one Mo atom on free-standing monolayer 1H-MoS2 with Re in place of one Mo, at the saddle point for penetration through the sheet; r2SCAN+rVV10; out-of-plane distance from the center plane of the sheet: 0.14 angstrom; Bader charge of Mo: 1.15 e; Hirshfeld magnetic moment of Mo: 0.01 μB; total magnetisation: 1 μB; d_min(Mo–S): 2.37 angstrom; d_min(Mo-Mo): 2.46 angstrom
amorphous Al2O3 with a surface OH density of 7.2 nm⁻², Si atom (bonded to 2 Cl, and to O of the surface) of intact adsorbed SiCl2, at a coverage of 0.90/nm²; PBEsol ΔSCF on r2SCAN+rVV10 geometries (remark: not checked against measurements; one small patch, and a learned potential made the glass; the surface is metastable, as it has a lower form; at best metastable, as a reacted form is lower; a bond of the surface opens); Si 2p3/2 CLS relative to Si coordinated to 2 Cl in an isolated SiCl2 molecule: -2.64 eV
activated complex through which GeCl4 and SiH(CH3)3 exchange ligands in the gas phase to form GeHCl3 and SiCl(CH3)3, on the S = 0 spin surface; ωB97X-D3(BJ); forming Si–Cl bond length: 2.58 angstrom; Mayer bond index for the forming Si-Cl bond: 0.45
CO2* dissociation to CO* + O* on the RhAl(110) surface exposing both Al and Rh; optB88-vdW//rev-vdW-DF2 (remark: the same calculation in rev-vdW-DF2 missed its lab check); activation energy (Ea) relative to the adsorbed reactant state: 0.39 eV; Ea,app (from the gas-phase reactant): -0.15 eV